PW91 predicts that monoclinic NaMgHBr2 (P2/m) has an average electron effective mass of 0.38 m₀.
DFT (r2SCAN) gives tetragonal LaYAl2O6 (lanthanum yttrium aluminum oxide) (P4/mmm) an average electron effective mass of 0.52 m₀.
DFT (PBE) gives rhombohedral KO3Br (R3m) (-1% biaxial strain in the (0001) plane) an average electron effective mass of 0.89 m₀.
DFT (PBE) gives dwornikite (H2NiSO5) (+1% uniaxial strain along [001]) (remark: doubtful) an average electron effective mass of 4.41 m₀.
DFT (PBE) predicts that rhombohedral Al4C3 (-1.6% biaxial strain in the (0001) plane) has an average electron effective mass of 0.34 m₀.
r2SCAN+D3(BJ)-ATM predicts that rhombohedral MgZnO2 (magnesium zinc oxide) (R3m) (+2.4% biaxial strain in the (0001) plane) has an average electron effective mass of 0.27 m₀.
AM05 predicts that a sheet of AgSbBr4 has an average electron effective mass of 0.46 m₀.
DFT (PBE) gives TaSbS5 (Pm) (remark: doubtful) an average electron effective mass of 0.55 m₀.